Simulation summary

At the HSE06 level, ordered Cs₀.₅Li₀.₅I in P4/nmm, tetragonal shows a theoretical band gap E_g of 4.70 eV.